[r2SCAN+D4] Be2MgS2Se (#9): calculated E_g = 3.3 eV
[SOGGA11] RbMgH2F (P4/mmm), +0.75% uniaxial strain along [110] (remark: without LO-TO splitting): highest Γ-point phonon frequency = 809 cm^-1
[DFT-PBEsol] zirconium iridium phosphide ZrIrP (#216) (remark: without LO-TO splitting): highest Γ-point phonon frequency = 254 cm^-1
[DFT-PBEsol] Ti3RePd2 (P4/mmm), on the lattice of Ti3ReNi2 (remark: without LO-TO splitting): highest Γ-point phonon frequency = 337 cm^-1
[DFT-PBEsol] yttrium platinum palladium silicide Y2Pt3PdSi2 (#156), on the lattice of Y2Pt3PdGa2: calculated E_g = 0.0 eV
[DFT-r2SCAN] MnReAl10 (Imm2): V/N = 14 Å3/atom
[DFT-HSE06] LaLuNb2O8 (I-4): mass per unit volume = 6.681 g/cm3, mean distance to the closest neighbouring atom = 1.950 angstrom, a = 5.270 angstrom, lattice parameter c = 11.23 angstrom, mean La–neighbor distance (8 nearest neighbors) = 2.469 angstrom, mean Lu–neighbor distance (8 nearest neighbors) = 2.365 angstrom
[DSH] AlPTeSe3 (P1): calculated min. direct gap = 2.222 eV
[rigid-ion Morse (force field)] CaZn3O4 (Amm2): V/N = 14 Å3/atom
[DFT (LDA)] Ti-Mo-Al compound TiMo2Al9 (#69): N(E) within ~0.4 eV of E_F = 0.383 states/eV per atom
[r2SCAN+SOC] barium calcium silver arsenide BaCaAg2As2 (#164), +1% biaxial strain in the (11-20) plane: V/N = 25 Å3/atom
[DFT-r2SCAN] AuO4P (#15): V/N = 14 Å3/atom
[DFT (LDA)] hafnium vanadium platinum sulfide HfV2PtS8 (#12), on the lattice of HfSn2PtS8: N(E) within ~0.4 eV of E_F = 0.605 states/eV per atom, spin polarization near E_F = 65.47 %, largest local spin magnetic moment μ_spin = 1.178 Bohr magnetons
[DFT-r2SCAN] CNaOP (#148): lowest zone-center optical phonon frequency (negative if imaginary) = 53.39 cm^-1, average electronic part of the relative permittivity = 2.783, static refractive index n(0) averaged over directions = 1.668, birefringence Δn (n_e − n_o) = -0.004
[DFT-PBEsol] tin lead silicide Sn2PbSi (#187), -1% uniaxial strain along [0001]: N(E) within ~0.2 eV of E_F = 0.206 states/eV per atom, strain energy per atom = 0.660 meV/atom, axial stress under uniaxial loading (tensile positive) = -0.734 GPa
[DFT-PBEsol] ThCr2Si2-type GdIr2Si2, +2% biaxial strain in the (001) plane: V/N = 17 Å3/atom
[DFT-r2SCAN] GeSSnTe (#160) (remark: doubtful): hole effective mass (harmonic mean over directions) = 0.309 m₀
[MS1] niobium vanadium nitride NbVN2 (#26): calculated E_g = 0.0 eV
[DFT-PBEsol] aluminum niobium oxide AlNbO4 (#119): enthalpy of formation = -2.9 eV/atom
[DFT-PBEsol] cesium silver selenide CsAgSe (#194): V/N = 31 Å3/atom
[DFT (LDA)] Al2Co3Ge (#123): magnetic moment = 0.0 Bohr magnetons per atom
[DFT-PBEsol] barium strontium magnesium arsenide BaSrMgAs2 (#36): calculated min. direct gap = 1.091 eV
[DFT-PBEsol] double perovskite GeLa2MgO6, at 20 GPa: lowest zone-center optical phonon frequency (negative if imaginary) = 38.10 cm^-1
[PET-OMat-S (machine-learned potential)] calcium manganese chromium selenide CaMnCr4Se8 (#216), -1% uniaxial strain along [111] (remark: without LO-TO splitting): highest Γ-point phonon frequency = 272 cm^-1
[SevenNet-l3i5 (machine-learned potential)] Ir-Co-Al-Ga compound Ir2Co4AlGa5 (#139): shear modulus (VRH average) = 50.19 GPa, E_Hill = 139.3 GPa, frequency of the highest optical mode at Γ in the computed cell = 318.8 cm^-1, mixing energy relative to IrCo2Al3 and IrCo2Ga3 in the P4/mmm structure = 14.03 meV/atom, isotropic Poisson ratio (VRH) = 0.388, polycrystalline P-wave velocity = 5.022 km/s
[SCAN+rVV10] rhombohedral graphite (C) (R-3m), -2.4% biaxial strain in the (0001) plane: strain energy per atom = 43.98 meV/atom, direction-averaged in-plane stress σ_ip (positive for tension) = -35.24 GPa
[BLYP] Mg3Nb2O8 (R-3m) (remark: doubtful): hole effective mass (harmonic mean over directions) = 2.573 m₀
[DFT-HSE06] lutetium zinc titanium oxide Lu2ZnTiO6 (#148): calculated min. direct gap = 4.966 eV, hole effective mass (harmonic mean over directions) = 1.029 m₀, shear modulus (VRH average) = 64.73 GPa, E_Hill = 167.4 GPa, elastic tensor component C11 = 282.5 GPa, elastic tensor component C12 = 146.4 GPa
[DD-RSH-CAM] GaS6Sb2Sc (#6): calculated min. direct gap = 1.697 eV
[r2SCAN+D3(BJ)] Pt2SSe5Ta (#156), at 2 GPa: change in cell volume = -5.116 %
[r2SCAN-L] AsBiCs4Sb4 (#42) (remark: doubtful): effective mass of electrons = 1.77 m₀
[SevenNet-l3i5 (machine-learned potential)] As2SSc3 (#164) (remark: without LO-TO splitting): highest Γ-point phonon frequency = 254 cm^-1